DFT results

r2SCAN+rVV10 predicts that the reaction [C2H3O2]* + Hf(MeCp)2Me2 → Me* + [C2H3O2]Hf(MeCp)2Me* (Hf(MeCp)2Me2 = dimethylbis(methylcyclopentadienyl)hafnium) at a full inhibitor layer of acetic acid (bound by AcOH + OH* → C2H3O2* + H2O; 6.7 per nm²), less one molecule per cell, on amorphous HfO2 with 6.7 OH per nm² (1.19 nm² cell) (remark: one patch of a glass that a learned potential made) has a Hf–O distance between the reacting atoms in the transition state of 2.30 Å, a shorter reacting C–Hf bond distance at the saddle point of 2.55 Å and a larger reactive C-Hf separation at the transition state of 2.68 Å.